Within G0W0+BSE, C10H16N2O2 in P-1 (at 0.5 GPa) is found to have a binding energy of the lowest direct exciton of 1.348 eV, an energy of the lowest bright exciton of 3.903 eV and a refractive index at 589 nm with excitons of 1.761.
β-KrF2 (at 4 GPa) was studied in HSE06+BSE, where its binding energy of the lowest direct exciton equals 3.963 eV.